First-principles data

m-HfO2, H_i-N_i pair, ground-state structure at each charge state q | HSE06 (remark: the pair may not be bound; the supercell may bias an open shell's anisotropy; not checked against measurements) | ε(+3/+2) − E_VBM at ΔV/V = -1.5% (hydrostatic): 1.811 eV | ε(+3/+2) − E_VBM at ΔV/V = +1.5% (hydrostatic): 1.911 eV | (+3/+2) charge transition level above the VBM at -2% biaxial strain in the (001) plane: 1.936 eV | (+3/+2) charge transition level above the VBM at +2% biaxial strain in the (001) plane: 1.856 eV | thermodynamic transition level ε(+3/+2) relative to the valence band maximum, uniaxial stress along [100] giving -1% strain: 1.868 eV | thermodynamic transition level ε(+3/+2) relative to the valence band maximum, uniaxial stress along [100] giving +1% strain: 1.842 eV
cubic CaF2, V_Ca, ground-state structure at each charge state q | HSE06 (remark: the supercell may bias an open shell's anisotropy; not checked against measurements) | ε(-1/-2) − E_VBM at ΔV/V = -1.5% (hydrostatic): 1.865 eV | ε(-1/-2) − E_VBM at ΔV/V = +1.5% (hydrostatic): 1.758 eV | E_v-referenced -1/-2 charge-state transition energy at -2% biaxial strain in the (001) plane, most favourable orientation: 1.916 eV | E_v-referenced -1/-2 charge-state transition energy at +2% biaxial strain in the (001) plane, most favourable orientation: 1.693 eV | (-1/-2) charge transition level above the VBM at -1% strain under uniaxial stress along [110], most favorable defect orientation: 1.824 eV | (-1/-2) charge transition level above the VBM at +1% strain under uniaxial stress along [110], most favorable defect orientation: 1.798 eV
bixbyite In2O3 (Ia-3), Tc on In's site, in its lowest form at each charge | HSE06 (remark: the supercell may bias an open shell's anisotropy; not checked against measurements) | ε(+3/+2) − E_VBM at ΔV/V = -1.5% (hydrostatic): 0.692 eV | ε(+3/+2) − E_VBM at ΔV/V = +1.5% (hydrostatic): 0.856 eV | E_v-referenced +3/+2 charge-state transition energy at -2% biaxial strain in the (001) plane, most favourable orientation: 0.653 eV | E_v-referenced +3/+2 charge-state transition energy at +2% biaxial strain in the (001) plane, most favourable orientation: 0.901 eV | (+3/+2) charge transition level above the VBM at -1% strain under uniaxial stress along [110], most favorable defect orientation: 0.752 eV | (+3/+2) charge transition level above the VBM at +1% strain under uniaxial stress along [110], most favorable defect orientation: 0.803 eV
HfZrO4 (Pc), F on O's site next to interstitial H, an ordered alloy, in its lowest form at each charge | HSE06 (remark: the pair may not be bound; not checked against measurements) | ε(+2/0) − E_VBM at ΔV/V = -1.5% (hydrostatic): 3.816 eV | ε(+2/0) − E_VBM at ΔV/V = +1.5% (hydrostatic): 3.827 eV | (+2/0) charge transition level above the VBM at +2% biaxial strain in the (001) plane: 3.868 eV | thermodynamic transition level ε(+2/0) relative to the valence band maximum, uniaxial stress along [100] giving -1% strain: 3.780 eV | thermodynamic transition level ε(+2/0) relative to the valence band maximum, uniaxial stress along [100] giving +1% strain: 3.854 eV
beta-Si3N4, Ag_Si, ground-state structure at each charge state q | HSE06 (remark: the supercell may bias an open shell's anisotropy; not checked against measurements) | ε(-2/-3) − E_VBM at ΔV/V = -1.5% (hydrostatic): 3.234 eV | ε(-2/-3) − E_VBM at ΔV/V = +1.5% (hydrostatic): 3.145 eV | (-2/-3) charge transition level above the VBM at +2% biaxial strain in the (001) plane: 3.057 eV | (-2/-3) charge transition level above the VBM at -1% strain under uniaxial stress along [100], most favorable defect orientation: 3.193 eV | (-2/-3) charge transition level above the VBM at +1% strain under uniaxial stress along [100], most favorable defect orientation: 3.191 eV
α-Al2O3 (No. 167), Ge_Al-V_O pair, ground-state structure at each charge state q | HSE06 (remark: the supercell may bias an open shell's anisotropy; not checked against measurements) | ε(0/-1) − E_VBM at ΔV/V = -1.5% (hydrostatic): 6.111 eV | ε(0/-1) − E_VBM at ΔV/V = +1.5% (hydrostatic): 5.925 eV | (0/-1) charge transition level above the VBM at +2% biaxial strain in the (001) plane: 5.580 eV | (0/-1) charge transition level above the VBM at -1% strain under uniaxial stress along [100], most favorable defect orientation: 6.081 eV | (0/-1) charge transition level above the VBM at +1% strain under uniaxial stress along [100], most favorable defect orientation: 5.947 eV
zinc-blende AlAs (F-43m), Ge on Al's site, in its lowest form at each charge | HSE06 (remark: not checked against measurements) | ε(+1/0) − E_VBM at ΔV/V = -1.5% (hydrostatic): 1.883 eV | ε(+1/0) − E_VBM at ΔV/V = +1.5% (hydrostatic): 1.810 eV | (+1/0) charge transition level above the VBM at -2% biaxial strain in the (001) plane: 1.808 eV | (+1/0) charge transition level above the VBM at +2% biaxial strain in the (001) plane: 1.656 eV | thermodynamic transition level ε(+1/0) relative to the valence band maximum, uniaxial stress along [110] giving -1% strain: 1.794 eV | thermodynamic transition level ε(+1/0) relative to the valence band maximum, uniaxial stress along [110] giving +1% strain: 1.799 eV
4H-SiC, V_C-H_i pair, ground-state structure at each charge state q | HSE06 (remark: not checked against measurements) | ε(+1/0) − E_VBM at ΔV/V = -1.5% (hydrostatic): 2.030 eV | ε(+1/0) − E_VBM at ΔV/V = +1.5% (hydrostatic): 2.021 eV | (+1/0) charge transition level above the VBM at -1% strain under uniaxial stress along [100], most favorable defect orientation: 1.911 eV | (+1/0) charge transition level above the VBM at +1% strain under uniaxial stress along [100], most favorable defect orientation: 1.978 eV